* Sr2MgPd3Sb4 [P-4m2]: r²SCAN unscreened free-electron (Drude) plasma energy 3.53 eV, minimum Drude plasma frequency over polarization directions 2.41 eV, position of the lowest plasmon resonance 12.91 eV, opaque-surface solar absorptance α_sol 49 %, fraction of daylight transmitted by a 10-nm-thick film 56 %, hyperbolic window width 0.00 eV
* La3AgN3 [P4/mmm]: r²SCAN unscreened free-electron (Drude) plasma energy 3.04 eV, minimum Drude plasma frequency over polarization directions 2.17 eV, position of the lowest plasmon resonance 1.47 eV, width of the transparent region above the plasmon frequency 0.25 eV, opaque-surface solar absorptance α_sol 68 %, fraction of daylight transmitted by a 10-nm-thick film 66 %